DFT results

formula	system	method	remark	reaction enthalpy at 298 K [eV]
reaction Mo(PhEt)2(g) + 16 H2O2(g) → Mo(s) + 16 CO2(g) + 26 H2(g)	PhEt: ethylbenzene	ωB97M(2) with measured sublimation enthalpies	the same calculation in ωB97M-V missed its lab check	-44.65
reaction RuCp2(g) + 10 O2(g) → Ru(s) + 10 CO2(g) + 5 H2(g)	-	CCSD(T) with measured sublimation enthalpies	-	-43.27